{"formula": "MgCd2SeSTe", "sg": "Cm", "xc": "PET-OMat-S+D3(BJ) (machine-learned potential)", "VRH shear modulus G [GPa]": 13.59, "VRH-averaged elastic modulus E [GPa]": 37.24, "Poisson's ratio ν_H in the Hill approximation": 0.371, "polycrystalline longitudinal elastic wave velocity v_l [km s⁻¹]": 3.733, "transverse elastic wave velocity in the polycrystal [km s⁻¹]": 1.692, "Θ_D (elastic) [K]": 186.1}
{"formula": "GaAl4P2As3", "sg": "I-4m2", "xc": "DFT (r2SCAN)", "m_h* (harmonic average over directions) [m_e]": 0.279}
{"formula": "Ti4TaRu3Al2", "sg": "P4mm", "xc": "MACE-MPA-0 (machine-learned potential)", "E_form [eV/atom]": -0.50}
{"formula": "MgHgTe2", "sg": "Cm", "xc": "hybrid DFT (HSE06)", "volume [Å^3/atom]": 34.5}